Calculated properties

PET-MAD-S 1.6 (machine-learned potential) run on In2AsBi in I-42d (remark: without LO-TO splitting) finished: maximum zone-center phonon frequency (no LO-TO splitting) = 207 cm^-1
DFT (PBEsol) run on Li2Au2SnPbO4 in C2 (remark: without LO-TO splitting) finished: maximum zone-center phonon frequency (no LO-TO splitting) = 617 cm^-1